ZnCdSn2O6 in R3 / rSCAN (remark: doubtful: it includes the strain energy of another functional's geometry) / mixing energy relative to CdSnO3 and ZnSnO3 in the R-3 structure: 10.25 meV atom⁻¹